Calculated properties

Ag2CoLa5 (Pbam) by DFT-r2SCAN => electrons per atom (filled shells, La 5d) 2.3, band centre from the Fermi level (filled shells, La 5d) -1.36 eV, electrons per atom (filled shells, La 4f) 0.1, band centre from the Fermi level (filled shells, La 4f) -1.25 eV, electrons per atom (filled shells, Co 3d) 7.9, band centre from the Fermi level (filled shells, Co 3d) -1.81 eV
Rh6ScGeP3 (P-6) by DFT-r2SCAN => electrons per atom (filled shells, Sc 3d) 1.8, band centre from the Fermi level (filled shells, Sc 3d) -2.82 eV, electrons per atom (filled shells, Rh 4d) 8.3, band centre from the Fermi level (filled shells, Rh 4d) -3.16 eV, electrons per atom (filled shells, Ge 4s) 1.4, band centre from the Fermi level (filled shells, Ge 4s) -9.88 eV
SnGa3In12 (Pmmm) by DFT-r2SCAN => electrons per atom (filled shells, Ga 4p) 1.7, band centre from the Fermi level (filled shells, Ga 4p) -3.43 eV, electrons per atom (filled shells, Sn 5s) 1.6, band centre from the Fermi level (filled shells, Sn 5s) -6.49 eV, electrons per atom (filled shells, Sn 5p) 2.3, band centre from the Fermi level (filled shells, Sn 5p) -3.03 eV
GaSr2Ba8 (C2/m) by DFT-r2SCAN => electrons per atom (filled shells, Ba 5p) 6.0, band centre from the Fermi level (filled shells, Ba 5p) -14.68 eV, electrons per atom (filled shells, Ga 4s) 1.8, band centre from the Fermi level (filled shells, Ga 4s) -5.49 eV, electrons per atom (filled shells, Ga 4p) 3.4, band centre from the Fermi level (filled shells, Ga 4p) -0.90 eV
ZrSc2P2 (P4/mbm) by DFT-r2SCAN => electrons per atom (filled shells, Sc 3d) 1.9, band centre from the Fermi level (filled shells, Sc 3d) -2.30 eV, electrons per atom (filled shells, Zr 4d) 3.2, band centre from the Fermi level (filled shells, Zr 4d) -2.06 eV, electrons per atom (filled shells, P 3p) 3.9, band centre from the Fermi level (filled shells, P 3p) -3.71 eV
Am2Mn2O7 (Fd-3m) by r2SCAN+U => electrons per atom (filled shells, Mn 3d) 4.8, band centre from the Fermi level (filled shells, Mn 3d) -4.73 eV, electrons per atom (filled shells, Am 6d) 1.2, band centre from the Fermi level (filled shells, Am 6d) -4.90 eV, electrons per atom (filled shells, Am 5f) 6.1, band centre from the Fermi level (filled shells, Am 5f) -1.35 eV
Y2MnIr4P3 (P-4m2) by DFT-r2SCAN => electrons per atom (filled shells, P 3p) 3.6, band centre from the Fermi level (filled shells, P 3p) -5.60 eV
BiNaRb2 (P6_3/mmc) by r2SCAN+rVV10 => electrons per atom (filled shells, Rb 4p) 6.0, band centre from the valence band top (filled shells, Rb 4p) -12.22 eV, electrons per atom (filled shells, Bi 6s) 1.8, band centre from the valence band top (filled shells, Bi 6s) -9.11 eV, electrons per atom (filled shells, Bi 6p) 4.7, band centre from the valence band top (filled shells, Bi 6p) -0.51 eV
Mn2La2C2N (C2/m) by DFT-r2SCAN => electrons per atom (filled shells, C 2p) 3.3, band centre from the Fermi level (filled shells, C 2p) -3.19 eV, electrons per atom (filled shells, N 2p) 4.0, band centre from the Fermi level (filled shells, N 2p) -4.55 eV
Y4Rh3In (P4/mmm) by DFT-r2SCAN => electrons per atom (filled shells, Y 4d) 2.0, band centre from the Fermi level (filled shells, Y 4d) -2.33 eV, electrons per atom (filled shells, Rh 4d) 8.4, band centre from the Fermi level (filled shells, Rh 4d) -2.33 eV, electrons per atom (filled shells, In 5s) 1.2, band centre from the Fermi level (filled shells, In 5s) -6.06 eV
K3Pu2ZrSe6 (C2/m) by r2SCAN+rVV10 => electrons per atom (filled shells, K 3p) 6.0, band centre from the Fermi level (filled shells, K 3p) -15.11 eV, electrons per atom (filled shells, Pu 6d) 2.0, electrons per atom (filled shells, Pu 5f) 5.5, band centre from the Fermi level (filled shells, Pu 5f) -0.99 eV, electrons per atom (filled shells, Zr 4d) 2.6
Sr5As3H (P6_3/mcm) by r2SCAN+rVV10 => electrons per atom (filled shells, As 4s) 1.8, band centre from the valence band top (filled shells, As 4s) -9.94 eV, electrons per atom (filled shells, As 4p) 4.9, band centre from the valence band top (filled shells, As 4p) -1.88 eV, electrons per atom (filled shells, H 1s) 1.6, band centre from the valence band top (filled shells, H 1s) -3.97 eV
C8H4O6U (C2/c) by r2SCAN+rVV10 => electrons per atom (filled shells, C 2p) 2.6, band centre from the valence band top (filled shells, C 2p) -4.45 eV, electrons per atom (filled shells, O 2p) 4.5, band centre from the valence band top (filled shells, O 2p) -3.11 eV
InCuSb2S5 (Cmc2_1) by DFT-r2SCAN => electrons per atom (filled shells, Cu 3d) 9.7, band centre from the valence band top (filled shells, Cu 3d) -1.80 eV, electrons per atom (filled shells, In 5s) 1.0, band centre from the valence band top (filled shells, In 5s) -6.68 eV, electrons per atom (filled shells, In 5p) 1.6, electrons per atom (filled shells, Sb 5s) 1.9
C18H14FNO4 (P21) by r2SCAN+rVV10 => electrons per atom (filled shells, N 2p) 3.4, band centre from the valence band top (filled shells, N 2p) -6.51 eV, electrons per atom (filled shells, F 2p) 5.3, band centre from the valence band top (filled shells, F 2p) -6.31 eV
MoBi6O12 (R-3) by DFT-r2SCAN => electrons per atom (filled shells, Bi 6s) 1.7, band centre from the valence band top (filled shells, Bi 6s) -8.14 eV, electrons per atom (filled shells, Bi 6p) 1.3, band centre from the valence band top (filled shells, Bi 6p) -3.64 eV, electrons per atom (filled shells, Mo 4d) 3.4, band centre from the valence band top (filled shells, Mo 4d) -4.41 eV
Hg3O2F2 (P2_1/c) by DFT-r2SCAN => electrons per atom (filled shells, Hg 5d) 9.8, band centre from the valence band top (filled shells, Hg 5d) -4.76 eV, electrons per atom (filled shells, O 2p) 5.1, band centre from the valence band top (filled shells, O 2p) -2.75 eV, electrons per atom (filled shells, F 2p) 5.7, band centre from the valence band top (filled shells, F 2p) -2.33 eV
Ga7Ir2Y3 (Cmmm) by DFT-r2SCAN => electrons per atom (filled shells, Ga 4p) 2.1, band centre from the Fermi level (filled shells, Ga 4p) -3.10 eV
GaCrV (C2/m) by DFT-r2SCAN => electrons per atom (filled shells, Ga 4p) 2.5, band centre from the Fermi level (filled shells, Ga 4p) -3.47 eV
Sc3ZrTi2N6 (C2/m) by DFT-r2SCAN => electrons per atom (filled shells, Sc 3d) 1.5, band centre from the Fermi level (filled shells, Sc 3d) -4.12 eV, electrons per atom (filled shells, Zr 4d) 2.3, band centre from the Fermi level (filled shells, Zr 4d) -4.65 eV, electrons per atom (filled shells, Ti 3d) 2.4, band centre from the Fermi level (filled shells, Ti 3d) -3.82 eV
NbS2Br2 (C2/m) by r2SCAN+rVV10 => electrons per atom (filled shells, Nb 4d) 3.9, electrons per atom (filled shells, S 3p) 4.1, band centre from the valence band top (filled shells, S 3p) -4.09 eV, electrons per atom (filled shells, Br 4p) 5.3, band centre from the valence band top (filled shells, Br 4p) -2.84 eV
Zn2Pt8V (C2/m) by DFT-r2SCAN => electrons per atom (filled shells, V 3d) 3.7, band centre from the Fermi level (filled shells, V 3d) -2.27 eV, electrons per atom (filled shells, Pt 5d) 9.0, band centre from the Fermi level (filled shells, Pt 5d) -3.52 eV, electrons per atom (filled shells, Zn 3d) 10, band centre from the Fermi level (filled shells, Zn 3d) -7.35 eV
Ga2Sr3SbO9 (P-3m1) by DFT-r2SCAN => electrons per atom (filled shells, Sb 5p) 1.1, band centre from the Fermi level (filled shells, Sb 5p) -4.78 eV, electrons per atom (filled shells, O 2p) 5.1, band centre from the Fermi level (filled shells, O 2p) -2.03 eV
C12H26Cl2N2O2 (P-1) by r2SCAN+rVV10 => electrons per atom (filled shells, N 2p) 3.6, band centre from the valence band top (filled shells, N 2p) -7.10 eV, electrons per atom (filled shells, Cl 3p) 5.7, band centre from the valence band top (filled shells, Cl 3p) -0.50 eV
Co2CrIn (Fm-3m) by DFT-r2SCAN => electrons per atom (filled shells, In 5p) 2.7, band centre from the Fermi level (filled shells, In 5p) -3.30 eV
TlK2Cs3F6 (C2/m) by DFT-r2SCAN => electrons per atom (filled shells, Tl 6p) 0.5, band centre from the valence band top (filled shells, Tl 6p) -2.56 eV, electrons per atom (filled shells, F 2p) 5.8, band centre from the valence band top (filled shells, F 2p) -1.72 eV
Sr4GeTeBr2 (P2/m) by r2SCAN+rVV10 => electrons per atom (filled shells, Te 5p) 5.4, band centre from the valence band top (filled shells, Te 5p) -3.42 eV, electrons per atom (filled shells, Br 4p) 5.7, band centre from the valence band top (filled shells, Br 4p) -5.72 eV
NaCmMo2O8 (I-4) by DFT-r2SCAN => electrons per atom (filled shells, Cm 6d) 1.1, band centre from the valence band top (filled shells, Cm 6d) -3.44 eV, electrons per atom (filled shells, Cm 5f) 7.1, band centre from the valence band top (filled shells, Cm 5f) -0.56 eV, electrons per atom (filled shells, Mo 4d) 3.4, band centre from the valence band top (filled shells, Mo 4d) -4.26 eV
C10H16CdN2O4S4 (P-1) by r2SCAN+rVV10 => electrons per atom (filled shells, C 2p) 2.9, band centre from the valence band top (filled shells, C 2p) -4.50 eV, electrons per atom (filled shells, O 2p) 4.8, band centre from the valence band top (filled shells, O 2p) -3.54 eV, electrons per atom (filled shells, S 3p) 3.0, band centre from the valence band top (filled shells, S 3p) -3.05 eV
Nb4TaSi3 (I4/mcm) by DFT-r2SCAN => electrons per atom (filled shells, Ta 5d) 4.1, band centre from the Fermi level (filled shells, Ta 5d) -2.53 eV, electrons per atom (filled shells, Nb 4d) 4.3, band centre from the Fermi level (filled shells, Nb 4d) -2.40 eV, electrons per atom (filled shells, Si 3p) 2.8, band centre from the Fermi level (filled shells, Si 3p) -3.67 eV
In3Pt4Ba2Ge (P-4m2) by DFT-r2SCAN => electrons per atom (filled shells, Ba 5p) 5.9, band centre from the Fermi level (filled shells, Ba 5p) -13.44 eV, electrons per atom (filled shells, Pt 5d) 9.2, band centre from the Fermi level (filled shells, Pt 5d) -3.01 eV, electrons per atom (filled shells, In 5s) 1.4, band centre from the Fermi level (filled shells, In 5s) -5.71 eV
Ga3ZnAu4La2 (P-4m2) by DFT-r2SCAN => electrons per atom (filled shells, La 5d) 2.1, band centre from the Fermi level (filled shells, La 5d) -2.42 eV, electrons per atom (filled shells, La 4f) 0.2, band centre from the Fermi level (filled shells, La 4f) -1.90 eV, electrons per atom (filled shells, Au 5d) 9.5, band centre from the Fermi level (filled shells, Au 5d) -5.08 eV